At the r²SCAN+rVV10 with HSE06 band edges level, P-3m1 Ge2Sb2Te5(0001) on P-3m1 Ac2O3(0001) shows a valence offset (film less substrate) of 1.44 eV and a conduction offset (film less substrate) of -3.10 eV. According to r²SCAN+rVV10 with HSE06 band edges, the K2HgO2(101)/AlN(11-20) interface has a valence offset (film less substrate) of -1.09 eV and a conduction offset (film less substrate) of -3.45 eV. According to r²SCAN+rVV10 with HSE06 band edges, the InS(010)/LaScO3(111) interface has a valence offset (film less substrate) of 1.33 eV and a conduction offset (film less substrate) of -2.62 eV. According to r²SCAN+rVV10 with HSE06 band edges, the Ca2V2O7(001)/InGaP2(100) [zincblende (110)] interface has a valence offset (film less substrate) of -3.52 eV and a conduction offset (film less substrate) of -0.79 eV. At the r²SCAN+rVV10 with HSE06 band edges level, Fd-3m Si(111) on Fm-3m Mg2Ge(111) shows a valence offset (film less substrate) of -0.23 eV and a conduction offset (film less substrate) of 0.46 eV. According to r²SCAN+rVV10 with HSE06 band edges, the As2Se3(010)/Sr3BiN(110) interface has a valence offset (film less substrate) of -1.49 eV and a conduction offset (film less substrate) of -0.25 eV. According to r²SCAN+rVV10 with HSE06 band edges, R-3c CaCO3(0001) on P-3m1 HfSe2(0001) has a valence offset (film less substrate) of -1.13 eV and a conduction offset (film less substrate) of 5.01 eV. According to r²SCAN+rVV10 with HSE06 band edges, the HgCdTe2(100) [zincblende (110)]/Ba2ZnAs2(010) interface has a valence offset (film less substrate) of -0.42 eV and a conduction offset (film less substrate) of -1.10 eV. At the r²SCAN+rVV10 level, I-42d CuAlTe2(110) on F-43m ZnTe(110) shows a valence offset (film less substrate) of 0.39 eV. At the r²SCAN+rVV10 with HSE06 band edges level, the K2Te(110)/BaO2(001) interface shows a valence offset (film less substrate) of 1.15 eV and a conduction offset (film less substrate) of 0.07 eV. According to r²SCAN+rVV10 with HSE06 band edges, the Nb2O5(001)/Ag2O(110) interface has a valence offset (film less substrate) of -1.89 eV and a conduction offset (film less substrate) of 1.19 eV. At the r²SCAN+rVV10 with HSE06 band edges level, the Ba4Ta2O9(0001)/La2O2Se(0001) interface shows a valence offset (film less substrate) of -1.82 eV and a conduction offset (film less substrate) of 0.52 eV. At the r²SCAN+rVV10 with HSE06 band edges level, the SnO(001)/Sb2AsS2(20-1) interface shows a valence offset (film less substrate) of -0.04 eV and a conduction offset (film less substrate) of -0.41 eV. At the r²SCAN+rVV10 with HSE06 band edges level, the AlN(10-10)/HfSe2(0001) interface shows a valence offset (film less substrate) of -0.95 eV and a conduction offset (film less substrate) of 3.70 eV. At the r²SCAN+rVV10 with HSE06 band edges level, the AgLaOS(001)/Sb2S3(100) interface shows a valence offset (film less substrate) of 1.17 eV and a conduction offset (film less substrate) of 1.77 eV. According to r²SCAN+rVV10 with HSE06 band edges, the GaO2H(100)/YTaO4(010) interface has a valence offset (film less substrate) of -0.83 eV and a conduction offset (film less substrate) of -0.94 eV. At the r²SCAN+rVV10 with HSE06 band edges level, the cubic CdS(100)/InGaP2(001) [zincblende (100)] interface, coincidence cell 4 (remark: not checked against measurements) shows a valence offset (film less substrate) of -0.77 eV and a conduction offset (film less substrate) of -0.44 eV. According to r²SCAN+rVV10 with HSE06 band edges, the NaO(10-10)/cubic C(110) interface has a valence offset (film less substrate) of -1.36 eV and a conduction offset (film less substrate) of -2.69 eV. At the r²SCAN+rVV10 with HSE06 band edges level, the CdTe(111)B/Sr2Ge(010) interface shows a valence offset (film less substrate) of -0.36 eV and a conduction offset (film less substrate) of 0.15 eV. At the r²SCAN+rVV10 with HSE06 band edges level, the ZnGa2O4(100)/orthorhombic BaTiO3(100) interface shows a valence offset (film less substrate) of -1.67 eV and a conduction offset (film less substrate) of -0.77 eV. According to r²SCAN+rVV10 with HSE06 band edges, the AgGaSe2(101)/AgInS2(101) interface (remark: not checked against measurements) has a valence offset (film less substrate) of 0.35 eV and a conduction offset (film less substrate) of 0.28 eV. At the r²SCAN+rVV10 with HSE06 band edges level, Pnma YScO3(001) on Pnma Sb2Se3(100) shows a valence offset (film less substrate) of -1.62 eV and a conduction offset (film less substrate) of 3.34 eV. At the r²SCAN+rVV10 with HSE06 band edges level, I-42d AgGaSe2(110) on I-42d MgSiAs2(110) (remark: not checked against measurements) shows a valence offset (film less substrate) of -0.22 eV and a conduction offset (film less substrate) of -0.59 eV. According to r²SCAN+rVV10 with HSE06 band edges, the BaCu2S2(101)/NaYS2(0001) interface has a valence offset (film less substrate) of 2.09 eV and a conduction offset (film less substrate) of 0.94 eV. According to r²SCAN+rVV10 with HSE06 band edges, the BaMg2Bi2(0001)/AlAs(110) interface has a valence offset (film less substrate) of 1.29 eV and a conduction offset (film less substrate) of -0.12 eV. At the r²SCAN+rVV10 with HSE06 band edges level, the Dy2O3(110)/rhombohedral GeTe(11-20) interface (remark: 4f levels left out) shows a valence offset (film less substrate) of -3.09 eV and a conduction offset (film less substrate) of 1.70 eV. According to r²SCAN+rVV10 with HSE06 band edges, the Sb2TeSe2(0001)/ferroelectric orthorhombic HfO2(100) interface has a valence offset (film less substrate) of 3.31 eV and a conduction offset (film less substrate) of -2.23 eV. According to r²SCAN+rVV10 with HSE06 band edges, the rhombohedral Al2O3(0001)/Tm2O2S(0001) interface (remark: 4f levels left out) has a valence offset (film less substrate) of -2.69 eV and a conduction offset (film less substrate) of 1.38 eV. According to r²SCAN+rVV10 with dielectric-dependent hybrid r²SCAN band edges, the AgAlTe2(101)/AgInSe2(101) interface, coincidence cell 2 (remark: not checked against measurements) has a valence offset (film less substrate) of 0.36 eV and a conduction offset (film less substrate) of 1.60 eV. At the r²SCAN+rVV10 with HSE06 band edges level, the YAlO3(100)/Ca2Si(011) interface shows a valence offset (film less substrate) of -5.23 eV and a conduction offset (film less substrate) of 1.45 eV. According to r²SCAN+rVV10 with HSE06 band edges, Ibam Ba2ZnBi2(010) on R-3c Ga2O3(01-12) has a valence offset (film less substrate) of 4.10 eV and a conduction offset (film less substrate) of -0.50 eV. According to r²SCAN+rVV10 with HSE06 band edges, the InGaP2(112) [zincblende (110)]/SiGe(110) interface, coincidence cell 2 (remark: not checked against measurements) has a valence offset (film less substrate) of -0.67 eV and a conduction offset (film less substrate) of 0.11 eV.